According to r2SCAN+U, CoIn7V8O28 in P1 has a modulus of elasticity in shear of 41 GPa and an elastic modulus (E) of 110 GPa. At the DFT (r2SCAN) level, thallium(I) tungstate (Tl2WO4) in C2 shows a modulus of elasticity in shear of 10 GPa and an elastic modulus (E) of 27 GPa. According to DFT (r2SCAN), Ta4Co3 in P6/mmm (no spin) has a modulus of elasticity in shear of 132 GPa and an elastic modulus (E) of 335 GPa. According to r2SCAN+rVV10, BaMg2S3 in Immm has a modulus of elasticity in shear of 34 GPa and an elastic modulus (E) of 86 GPa.